| compound | space group | system | method | remark | relaxed ΔW_sep per Pb atom (bulk-to-surface E_seg, negative if embrittling) [eV] | relative change in relaxed cleavage energy compared with the pristine crystal [%] |
|---|---|---|---|---|---|---|
| Mo | Im-3m | (100) cleavage through a layer of substitutional Pb on Mo sites, 2.52 Pb per nm² or 1 per 4 primitive cells of the plane, neutral cell, cut between atomic planes 1.58 Å apart | r2SCAN+rVV10 on r2SCAN geometries | the same calculation in r2SCAN missed its lab check; r2SCAN probably overstates the clean faces' magnetism | -4.24 | -22.8 |